Calculated properties

a-InZnO (In:Zn = 2:1), O atom (bonded to 2 In and 2 Zn; 3.03 Å from the defect) at interstitial H (charge -1; as H on metal; nearest metals Zn at 1.6 Å, Zn at 2.2 Å, Zn at 2.7 Å, In at 2.8 Å and Zn at 3.0 Å)
functional: r2SCAN
remark: such values missed their lab check; a learned potential made the glass; usually not the lowest form at this charge; includes a lasting rearrangement of the glass
¹⁷O QCC (C_Q): 3.48 MHz
EFG asymmetry parameter η: 0.26

a-InZnO (In:Zn = 5:1), O atom (bonded to 2 In and 2 Zn at 2.00 to 2.27 Å), defect-free, quenched sample 3
functional: r2SCAN with semicore states
remark: such values missed their lab check; a learned potential made the glass
¹⁷O QCC (C_Q): 3.36 MHz

a-InGaO (In:Ga = 1:2), O atom (bonded to 2 In and 2 Ga; to 1 In and 2 Ga without the defect; 3.43 Å from the defect) at interstitial H (charge -1; as H on metal; nearest metals Ga at 1.6 Å, In at 2.1 Å, Ga at 2.8 Å, Ga at 2.8 Å and Ga at 2.8 Å)
functional: HSE06 on r2SCAN geometries
remark: such values missed their lab check; a learned potential made the glass; usually not the lowest form at this charge
¹⁷O QCC (C_Q): 4.48 MHz

InGaZnO$_4$ (amorphous, low density, 4.75 g/cm³), O atom (bonded to 1 In and 2 Ga; 2.80 Å from the defect) at two interstitial H from a split H2 (charge 0; as one H on metal and a hydroxyl; the metals nearest to either H are Zn at 1.9 Å, In at 1.9 Å, Ga at 2.4 Å, In at 2.5 Å and Zn at 3.2 Å)
functional: r2SCAN
remark: such values missed their lab check; a learned potential made the glass
¹⁷O QCC (C_Q): 4.94 MHz
EFG asymmetry parameter η: 0.67

a-InGaZnO (In:Ga:Zn = 1:3:2), O atom (bonded to 1 In, 2 Ga and 1 Zn at 1.96 to 2.16 Å), defect-free, quenched sample 8
functional: LAK on r2SCAN geometries
remark: such values missed their lab check; a learned potential made the glass
¹⁷O QCC (C_Q): -2.93 MHz

amorphous In-Ga-Zn oxide (In:Ga:Zn = 1:2:1), O atom (bonded to 1 In and 2 Ga at 1.83 to 2.08 Å), defect-free, quenched sample 6
functional: r2SCAN with semicore states
remark: such values missed their lab check; a learned potential made the glass
¹⁷O QCC (C_Q): 4.91 MHz

amorphous In-Ga-Zn oxide (In:Ga:Zn = 5:1:6), O atom (bonded to 1 In, 1 Ga and 2 Zn at 1.90 to 2.18 Å), defect-free, quenched sample 5
functional: r2SCAN with semicore states
remark: such values missed their lab check; a learned potential made the glass
¹⁷O QCC (C_Q): 2.67 MHz

amorphous Ga-Zn oxide (Ga:Zn = 1:5), O atom (bonded to 4 Zn; 3.22 Å from the defect) at an O vacancy (charge +2; the missing O was bonded to 5 Zn; nearest metals Zn at 2.3 Å, Zn at 2.3 Å, Zn at 2.4 Å, Zn at 2.6 Å and Zn at 2.7 Å)
functional: HSE06 on r2SCAN geometries
remark: such values missed their lab check; a learned potential made the glass; includes a lasting rearrangement of the glass
¹⁷O QCC (C_Q): 1.14 MHz

a-InGaZnO (In:Ga:Zn = 1:4:1), O atom (bonded to 2 Ga and 1 Zn; to 1 In, 2 Ga and 1 Zn without the defect; 3.89 Å from the defect) at an O vacancy holding one H (charge -1; as H on metal; the missing O was bonded to 1 In, 1 Ga and 2 Zn; nearest metals Zn at 1.9 Å, Zn at 2.0 Å, Ga at 2.2 Å, In at 2.2 Å and Ga at 3.4 Å)
functional: LAK on r2SCAN geometries
remark: such values missed their lab check; a learned potential made the glass; metals trap two of the electrons, and in HSE06 such forms are almost never as stable as charge +1; includes a lasting rearrangement of the glass; the sign means little, as η is near 1
¹⁷O QCC (C_Q): 3.55 MHz

am-Ga$_2$O$_3$, O atom (bonded to 3 Ga at 1.80 to 2.06 Å), defect-free, quenched sample 7
functional: LAK on r2SCAN geometries
remark: such values missed their lab check; a learned potential made the glass
¹⁷O QCC (C_Q): 4.89 MHz

a-InGaZnO (In:Ga:Zn = 3:1:1), O atom (bonded to 2 In and 1 Ga at 1.80 to 2.09 Å), defect-free, quenched sample 5
functional: r2SCAN with semicore states
remark: such values missed their lab check; a learned potential made the glass
¹⁷O QCC (C_Q): 4.46 MHz

a-InGaO (In:Ga = 3:1), O atom (bonded to 3 In; 2.65 Å from the defect) at an O vacancy (charge +2; the missing O was bonded to 4 In; nearest metals In at 2.1 Å, In at 2.2 Å, In at 2.4 Å, In at 2.6 Å and In at 3.5 Å)
functional: r2SCAN
remark: such values missed their lab check; a learned potential made the glass; the structure isn't a minimum in HSE06
¹⁷O QCC (C_Q): 4.41 MHz
EFG asymmetry parameter η: 0.74

a-InZnO (In:Zn = 1:5), O atom (bonded to 4 Zn at 1.98 to 2.15 Å), defect-free, quenched sample 3
functional: LAK on r2SCAN geometries
remark: such values missed their lab check; a learned potential made the glass
¹⁷O QCC (C_Q): -2.17 MHz

amorphous In-Zn oxide (In:Zn = 1:1), O atom (bonded to 2 In and 1 Zn at 1.97 to 2.08 Å), defect-free, quenched sample 5
functional: LAK on r2SCAN geometries
remark: such values missed their lab check; a learned potential made the glass
¹⁷O QCC (C_Q): 2.46 MHz

a-InGaO (In:Ga = 2:1), O atom (bonded to 2 In and 1 Ga at 1.80 to 2.17 Å), defect-free, quenched sample 7
functional: r2SCAN with semicore states
remark: such values missed their lab check; a learned potential made the glass
¹⁷O QCC (C_Q): 5.49 MHz

a-GaZnO (Ga:Zn = 5:1), O atom (bonded to 2 Ga and 1 Zn; 3.14 Å from the defect) at interstitial H (charge +1; as a hydroxyl; nearest metals Ga at 2.4 Å, Ga at 2.4 Å, Ga at 2.8 Å, Zn at 2.9 Å and Ga at 3.0 Å)
functional: LAK on r2SCAN geometries
remark: such values missed their lab check; a learned potential made the glass
¹⁷O QCC (C_Q): 5.06 MHz

amorphous In-Ga-Zn oxide (In:Ga:Zn = 1:3:6), O atom (bonded to 1 In, 1 Ga and 1 Zn; to 1 In, 1 Ga and 2 Zn without the defect; 1.75 Å from the defect) at interstitial H (charge -1; as a hydroxyl; nearest metals Zn at 2.6 Å, Zn at 2.6 Å, Zn at 2.6 Å, Ga at 2.6 Å and Zn at 2.8 Å)
functional: HSE06 on r2SCAN geometries
remark: such values missed their lab check; a learned potential made the glass; it may ionize in a larger cell; metals trap two of the electrons, and in HSE06 such forms are almost never as stable as charge +1; includes a lasting rearrangement of the glass; the sign means little, as η is near 1
¹⁷O QCC (C_Q): -1.84 MHz

a-GaZnO (Ga:Zn = 1:1), O atom (bonded to 1 Ga and 3 Zn at 1.88 to 2.12 Å), defect-free, quenched sample 7
functional: r2SCAN with semicore states
remark: such values missed their lab check; a learned potential made the glass
¹⁷O QCC (C_Q): 1.67 MHz

a-InGaZnO (In:Ga:Zn = 3:2:1), O atom (bonded to 2 In and 1 Zn; 2.81 Å from the defect) at an O vacancy with one H 3.5 Å away (charge -1; as H on metal; the missing O was bonded to 1 Ga and 3 Zn; the metals nearest to the vacant site are Zn at 1.5 Å, Ga at 1.7 Å, Zn at 2.0 Å, In at 3.3 Å and Ga at 3.5 Å)
functional: r2SCAN
remark: such values missed their lab check; a learned potential made the glass; metals trap two of the electrons, and in HSE06 such forms are almost never as stable as charge +1
¹⁷O QCC (C_Q): 5.51 MHz
EFG asymmetry parameter η: 0.15

a-InGaO (In:Ga = 1:5), O atom (bonded to 3 Ga at 1.83 to 2.01 Å), defect-free, quenched sample 3
functional: LAK on r2SCAN geometries
remark: such values missed their lab check; a learned potential made the glass
¹⁷O QCC (C_Q): 4.88 MHz

a-GaZnO (Ga:Zn = 1:2), O atom (bonded to 1 Ga and 3 Zn; 2.72 Å from the defect) at interstitial H (charge -1; as H on metal; nearest metals Zn at 1.7 Å, Zn at 1.7 Å, Zn at 2.6 Å, Ga at 2.7 Å and Zn at 2.7 Å)
functional: r2SCAN
remark: such values missed their lab check; a learned potential made the glass; usually not the lowest form at this charge
¹⁷O QCC (C_Q): 1.99 MHz
EFG asymmetry parameter η: 0.66

amorphous In2O3, O atom (bonded to 3 In at 2.06 to 2.13 Å), defect-free, quenched sample 7
functional: r2SCAN with semicore states
remark: such values missed their lab check; a learned potential made the glass
¹⁷O QCC (C_Q): 2.10 MHz

a-InZnO (In:Zn = 1:2), O atom (bonded to 2 In and 2 Zn; 2.70 Å from the defect) at an O vacancy holding one H (charge -1; as H on metal; the missing O was bonded to 2 In and 2 Zn; nearest metals Zn at 1.9 Å, In at 1.9 Å, Zn at 2.4 Å, In at 2.6 Å and Zn at 3.0 Å)
functional: HSE06 on r2SCAN geometries
remark: such values missed their lab check; a learned potential made the glass; it may ionize in a larger cell; metals trap two of the electrons, and in HSE06 such forms are almost never as stable as charge +1
¹⁷O QCC (C_Q): 1.01 MHz

a-InGaZnO (In:Ga:Zn = 1:1:2), O atom (bonded to 1 In, 1 Ga and 1 Zn; 3.44 Å from the defect) at an O vacancy (charge +2; the missing O was bonded to 1 Ga and 2 Zn; nearest metals Zn at 2.4 Å, Zn at 2.5 Å, Ga at 3.0 Å, Zn at 3.1 Å and Ga at 3.3 Å)
functional: r2SCAN
remark: such values missed their lab check; a learned potential made the glass
¹⁷O QCC (C_Q): 5.98 MHz
EFG asymmetry parameter η: 0.16

amorphous In-Ga-Zn oxide (In:Ga:Zn = 10:1:1), O atom (bonded to 4 In; 3.33 Å from the defect) at an O vacancy holding two H (charge +2; as one H on metal and a hydroxyl; the missing O was bonded to 3 In and 1 Ga; nearest metals Ga at 1.8 Å, In at 2.2 Å, In at 2.5 Å, In at 2.8 Å and In at 3.6 Å)
functional: LAK on r2SCAN geometries
remark: such values missed their lab check; a learned potential made the glass; includes a lasting rearrangement of the glass; the sign means little, as η is near 1
¹⁷O QCC (C_Q): -1.44 MHz

amorphous In-Ga oxide (In:Ga = 1:1), O atom (bonded to 3 Ga at 1.87 to 2.01 Å), defect-free, quenched sample 7
functional: r2SCAN with semicore states
remark: such values missed their lab check; a learned potential made the glass
¹⁷O QCC (C_Q): 5.07 MHz

a-InGaZnO (In:Ga:Zn = 4:1:1), O atom (bonded to 2 In and 1 Ga; 2.55 Å from the defect) at interstitial H (charge -1; as H on metal; nearest metals Ga at 1.6 Å, In at 2.0 Å, In at 3.1 Å, In at 3.3 Å and In at 3.4 Å)
functional: LAK on r2SCAN geometries
remark: such values missed their lab check; a learned potential made the glass; usually not the lowest form at this charge; includes a lasting rearrangement of the glass
¹⁷O QCC (C_Q): 4.66 MHz

a-InGaZnO (In:Ga:Zn = 2:1:1), O atom (bonded to 2 Ga and 1 Zn at 1.83 to 2.05 Å), defect-free, quenched sample 8
functional: r2SCAN with semicore states
remark: such values missed their lab check; a learned potential made the glass
¹⁷O QCC (C_Q): -5.13 MHz

a-InZnO (In:Zn = 1:3), O atom (bonded to 4 Zn at 1.92 to 2.19 Å), defect-free, quenched sample 6
functional: r2SCAN with semicore states
remark: such values missed their lab check; a learned potential made the glass
¹⁷O QCC (C_Q): 3.58 MHz